| crystal | case | method | remark | result |
|---|---|---|---|---|
| CH₂CHCH on O/Rh(111) at an O precoverage of 9.9 atoms/nm² | slab cell with a surface area of 1.01 nm² | rev-vdW-DF2 | the layer rearranges into a higher form than its reference, and a lower one may exist; the search may have missed a lower arrangement of the layer | closest C(ads)–Rh(surf) contact 2.03 Å; longest carbon-hydrogen bond length in the adsorbate 1.10 Å; largest C-C bond length inside the adsorbate 1.45 Å |
| CH₃CCHC(CH₃)O/RhAl(110) with mixed Al/Rh termination | - | rev-vdW-DF2 | - | closest C(ads)–Rh(surf) contact 2.08 Å; closest C(ads)–Al(surf) contact 2.46 Å; closest O(ads)–Al(surf) contact 1.86 Å; largest C-C bond length inside the adsorbate 1.53 Å; intra-adsorbate C–O bond length 1.29 Å |